PET-OMAD-S (machine-learned potential) predicts that a 2D slab of FeSe (iron selenide) has a lowest zone-center optical phonon frequency (negative if imaginary) of 139.2 1/cm.
GGA-PBE predicts that cobalt nickel silicide (CoNiSi₄) in P4/mmm (+2% uniaxial strain along [001]) has a lowest zone-center optical phonon frequency (negative if imaginary) of 177.6 1/cm.
GGA-PBE gives half-Heusler TiNiSn in F-43m (+0.75% biaxial strain in the (001) plane) a lowest zone-center optical phonon frequency (negative if imaginary) of 208.8 1/cm.
GGA-PBEsol gives Mg2ZnO3 in I4/mmm (+1.5% shear strain between [001] and [110]) a lowest zone-center optical phonon frequency (negative if imaginary) of 158.9 1/cm, a mean clamped-ion dielectric constant of 3.841 and a long-wavelength refractive index n∞ averaged over polarisation directions of 1.960.
rev-vdW-DF2 predicts that NaSbS₂ (sodium antimony disulfide) in R3̄m has a lowest zone-center optical phonon frequency (negative if imaginary) of 71.00 1/cm.
SevenNet-0 (machine-learned potential) predicts that Bi2InGaO6 in P-6m2 has a lowest zone-center optical phonon frequency (negative if imaginary) of 45.72 1/cm.
SevenNet-l3i5 (machine-learned potential) predicts that ordered In₀.₅Ga₀.₅N in P4̄m2 (+4.5% uniaxial strain along [001], other dimensions held) has a lowest zone-center optical phonon frequency (negative if imaginary) of 140.9 1/cm.
SevenNet-0 (machine-learned potential) gives fct iron platinum (+1% biaxial strain in the (001) plane) a lowest zone-center optical phonon frequency (negative if imaginary) of 100.7 1/cm.
MACE-MPA-0 (machine-learned potential) gives Nb2Se5 in Pmm2 a lowest zone-center optical phonon frequency (negative if imaginary) of -57.41 1/cm.
r²SCAN predicts that rutile (titanium dioxide) (remark: doubtful) has a lowest zone-center optical phonon frequency (negative if imaginary) of 77.00 1/cm.
GGA-PBEsol predicts that ordered Na₀.₇₅Li₀.₂₅S in P6̄m2 has a lowest zone-center optical phonon frequency (negative if imaginary) of -54.18 1/cm.
GGA-PBE predicts that ordered Mg₀.₅Hg₀.₅Se in R3m has a lowest zone-center optical phonon frequency (negative if imaginary) of 33.32 1/cm.